DFT results

Compound; Symmetry; System; Theory; Principal ¹³C hyperfine value (smallest in size) [MHz]; Principal ¹³C hyperfine value (middle in size) [MHz]; Principal ¹³C hyperfine value (largest in size) [MHz]; Core-polarization part of the isotropic ¹³C hyperfine coupling [MHz]
C; Fd-3m; Be on C's site next to Ge on C's site, charge -1, spin 1/2, about C3v symmetry, nucleus: C with 4 C at 1.54 to 1.56 Å, 4.22 Å from the atom with the most spin, mean of 3 alike; DFT-HSE06; 6.83; 7.12; 8.80; -0.17